RbNaLu2O4 in R-3m, #166 was studied in r²SCAN+rVV10, where its computed band gap equals 4.0 eV. IrAsTe in Pmn21 was studied in r²SCAN+D4, where its computed band gap equals 0.2 eV. NbPdP8 in P-1, #2 was studied in r²SCAN, where its density equals 3.83 g/cm³, its energy above competing phases equals 324 meV/atom, its cohesive energy equals 3.82 eV/atom and its states at Fermi level equals 0.38 per eV per atom. GdMgN2 in R-3m was studied in PBE, where its shear modulus equals 66 GPa and its Young's modulus equals 168 GPa. KCuThS3 in Cmcm, #63 was studied in r²SCAN, where its density equals 4.75 g/cm³, its energy above competing phases equals -30 meV/atom and its cohesive energy equals 4.95 eV/atom. Ta3Mo5B7 in Pmm2, #25 was studied in PBE, where its density equals 10.75 g/cm³, its energy above competing phases equals 54 meV/atom, its cohesive energy equals 7.21 eV/atom and its states at Fermi level equals 0.33 per eV per atom. Within DD-RSH-CAM with spin-orbit coupling, LuBiO3 in Pna21 is found to have a computed excess of the least direct gap over the band gap by DD-RSH-CAM of 0.13 eV. Ir2Si in Pnma, #62 (compare: mixture) was studied in PBE, where its volume in PBE equals 13.74 Å³ per atom and its formation energy in PBE equals -0.464 eV per atom. Cr(NH2)3 in P63/m, #176 was studied in r²SCAN+rVV10, where its magnetic moment equals 0.0 μB per atom. MnNi6AlH in P4mm, #99 was studied in r²SCAN, where its density equals 7.96 g/cm³, its energy above competing phases equals 31 meV/atom, its cohesive energy equals 4.40 eV/atom and its states at Fermi level equals 0.61 per eV per atom. Within r²SCAN+U+rVV10, cubic perovskite KVF3 is found to have a formation energy of -3.1 eV per atom. Within r²SCAN, Te2SO7 in Pmn21, #31 is found to have an electronic permittivity by r2SCAN of 3.72. O1-CoO2 in P-3m1 was studied in r²SCAN+rVV10, where its density equals 5.22 g/cm³, its energy above competing phases equals 140 meV/atom and its cohesive energy equals 4.61 eV/atom. Ba2Pt in R-3m, #166 (nonmagnetic calculation) was studied in HSE06, where its formation energy equals -0.7 eV per atom. Within r²SCAN, of the electrons alone, BOF in Pmn21 is found to have a refractive index of 1.518 and a birefringence of 0.095. Cs2TlBiI6 in C2/m, #12 was studied in r²SCAN+rVV10, where its formation energy equals -1.1 eV per atom. Within DD-RSH-CAM with spin-orbit coupling, antifluorite K2Te is found to have a computed band gap of 4.0 eV. Within PBE, KOH in I4/m is found to have a computed least direct gap of 3.87 eV. Eu3SBr4 in Amm2, #38 was studied in r²SCAN+rVV10, where its largest atomic moment equals 6.86 μB, its magnetisation equals 1.01 T and its lead of parallel spins over the best other order equals 4 meV per magnetic atom. In experiments on LiTaO3 (R3c), the density is 7.45 g/cm³ (trigonal, single crystal, 298 K). ferroelectric LiTaO3 in R3c, #161 was studied in r²SCAN, where its density equals 7.45 g/cm³, its energy above competing phases equals -38 meV/atom and its cohesive energy equals 6.56 eV/atom. Within r²SCAN, RbAlMo2O8 in P-3m1, #164 is found to have a density of 3.58 g/cm³ and a cohesive energy of 5.64 eV/atom. RbCuCl3 in Pnma was studied in r²SCAN, where its formation energy equals -1.4 eV per atom. HfTaCo4 in F-43m, #216 was studied in r²SCAN, where its density equals 12.49 g/cm³, its cohesive energy equals 5.69 eV/atom and its states at Fermi level equals 0.80 per eV per atom. Within r²SCAN+U, MnBrF2 in P4/mmm is found to have a volume of 19 Å³ per atom. Within r²SCAN, NaBa2InO2(O2)2 in C2, #5 is found to have a magnetic moment of 0.0 μB per atom. LaCo in R-3m, #166 was studied in r²SCAN, where its density equals 6.38 g/cm³, its cohesive energy equals 4.35 eV/atom and its states at Fermi level equals 0.698 per eV per atom. Within PBEsol, KLaCo4P4 in P4/mmm, #123 is found to have a density of 5.51 g/cm³ and a states at Fermi level of 0.68 per eV per atom. Tl2VO3 in I4mm, #107 was studied in r²SCAN+rVV10, where its density equals 8.18 g/cm³ and its cohesive energy equals 4.71 eV/atom. Within r²SCAN, BaCa3Cu2 in Pm, #6 is found to have a magnetic moment of 0.0 μB per atom. Within r²SCAN, KEuCr2O6 in P4/mmm, #123 is found to have a volume of 11 Å³ per atom. Within r²SCAN, LaPdP in P63/mmc, #194 is found to have a formation energy of -1.4 eV per atom. LiMg2Si in Cmcm was studied in PBE, where its density equals 1.69 g/cm³, its energy above competing phases equals 103 meV/atom, its cohesive energy equals 2.37 eV/atom and its states at Fermi level equals 0.31 per eV per atom.